Computed values

Task: estimate the transition-state theory on optB88-vdW//r2SCAN+rVV10 (no better than guessing on published processes) result for the initial uptake of MoCl5 after the inhibitor 1,3-dimethylimidazol-2-ylidene (100 Pa; a layer with a one-molecule gap in each cell wherever it stays) on pair of bare Mo(110) and, as its reference, amorphous SiO₂ with 4.1 OH/nm² (precursor at 10 Pa) (remark: r2SCAN+rVV10 missed its lab check on sticking probabilities; first steps on ideal surfaces, not a film's selectivity; one patch of a glass that a learned potential made; the slab has a lower form; this approach missed its lab check on selectivity; uptake on Mo(110) may be too high; uptake on SiO2 may be too low).
Answer: log10 of the uptake rate ratio of Mo(110) to SiO₂ at 250 °C 0.0, log10 of the uptake rate ratio of Mo(110) to SiO₂ at 400 °C 0.4 and log10 of the uptake rate ratio of Mo(110) to SiO₂ at 550 °C 1.0